Calculated properties

LC-ωPBE-D3(BJ)/SMD//B3LYP-D4 predicts that the aqueous cleavage of the Si-N bond of Si(OPO(OH)2)(OH)2-NHSiH3 (a cluster model of nitride in phosphoric acid) by water (helped by NH3) (3 additional explicit H₂O, etchant at 1 mol L⁻¹, alternative pathway (associative) rather than the lowest found) (remark: this method missed its lab check; ωB97M-V's Si-N barriers are far below those from measured etch rates) has a Gibbs energy barrier at 25 °C (largest rise from the reactants or any minimum reached first) of 59.7 kJ/mol. r2SCAN+rVV10 gives EtOH adsorbed on fluorinated anatase TiO2(001), with 4.7 terminal F per nm² (adsorbed without dissociation, 0.78/nm²) (remark: the real surface's reconstruction is left out) a shortest bond from adsorbate O to surface Ti of 2.05 Å, a shortest hydrogen bond (O-H···F, from the adsorbate's H to the acceptor) of 1.92 Å, a largest change in C-O bond length on adsorption of 0.034 Å and a largest change in O-H bond length on adsorption of 0.019 Å. TASK on r2SCAN+rVV10 geometries predicts that the short-circuited Ru(0001)/Pca2_1-HfO₂(111)/Ru(0001) heterostructure (6 cation planes thick, hcp Ru strained to fit the film, abrupt single-domain model, polarization counted from cubic fluorite, with 1/2 F added for each outermost cation at its top interface) (remark: not checked against measurements; such voltages were far off in lab checks, mostly with the wrong sign) has a built-in voltage (top electron barrier minus bottom, at zero displacement field) of 0.17 V. G0W0@ωB97X-D3(BJ)//ωB97X-D3(BJ) predicts that gaseous CrO2HEt (name: ethylhydridodioxochromium) (remark: not checked against measurements) has a binding energy of occupied level 7 (counted from the highest, with levels of like energy grouped) of 13.8 eV, a binding energy of occupied level 8 (counted from the highest, with levels of like energy grouped) of 14.1 eV, a binding energy of occupied level 9 (counted from the highest, with levels of like energy grouped) of 14.2 eV, a binding energy of occupied level 10 (counted from the highest, with levels of like energy grouped) of 15.3 eV, a binding energy of occupied level 11 (counted from the highest, with levels of like energy grouped) of 16.5 eV and a binding energy of occupied level 12 (counted from the highest, with levels of like energy grouped) of 17.2 eV. LAK on r2SCAN geometries predicts that an H atom (of a hydroxyl; nearest O at 0.970 and 2.23 Å; its O has Ga at 1.87 Å (which has 5 O), Ga at 2.03 Å (4 O)) at interstitial H (charge -1; as a hydroxyl; nearest metals Ga at 2.4 Å, Ga at 2.6 Å, Ga at 2.7 Å, Zn at 3.0 Å and Ga at 3.2 Å) in amorphous Ga-Zn-O with Ga:Zn = 5:1 (remark: such values missed their lab check, which had only other elements; a learned potential made the glass; metals trap two of the electrons) has a quadrupole coupling C_Q of ²H of 0.281 MHz and a field-gradient asymmetry η of 0.07. LAK with a full core hole on r2SCAN geometries predicts that an O atom (neighbours Ga at 1.85 Å (which has 4 O), Zn at 1.98 Å (4 O), Zn at 1.98 Å (4 O), Zn at 2.33 Å (5 O)) in amorphous Ga-Zn-O with Ga:Zn = 1:5 (quenched structure 7, no defects, broadening of 1 eV, energy axis shifted so the ZnO peak matches experiment) (remark: such values missed their lab check; a learned potential made the glass) has an onset of the O K-edge absorption (where the cross-section reaches 0.25 Mb) of 532.21 eV, a centroid of the O K-edge absorption (over 528 to 548 eV) of 538.48 eV, a peak energy of the O K-edge absorption (1st of 2 peaks) of 535.5 eV and a peak energy of the O K-edge absorption (2nd of 2 peaks) of 544.8 eV. r²SCAN predicts that an O atom (bonded to 3 Ga; 3.08 Å from the defect) at an O vacancy (charge 0; the missing O was bonded to 3 Ga; nearest metals Ga at 1.4 Å, Ga at 1.7 Å, Ga at 2.1 Å, Ga at 3.1 Å and Ga at 3.6 Å) in amorphous In-Ga oxide (In:Ga = 1:5) (remark: not checked against measurements; a learned potential made the glass; with the core hole its sign may differ) has an initial-state O 1s binding-energy shift (relative to its element's mean in the defect-free film) of 0.24 eV and an initial-state O 1s binding-energy shift (relative to the same atom without the defect) of 0.02 eV. r²SCAN predicts that a Zn atom (with a share of the trapped electrons; neighbours O at 1.89, 1.89 and 1.93 Å; nearest metal Zn at 2.85 Å; 2.54 Å from the defect) at an O vacancy (charge 0; the missing O was bonded to 1 In and 3 Zn; nearest metals Zn at 1.5 Å, In at 1.9 Å, Zn at 2.3 Å, Zn at 2.5 Å and Zn at 3.7 Å) in non-crystalline In–Ga–Zn oxide with [In]:[Ga]:[Zn] = 2:1:2 (remark: such values missed their lab check; a learned potential made the glass) has a quadrupole coupling C_Q of ⁶⁷Zn of 49.0 MHz and a field-gradient asymmetry η of 0.34.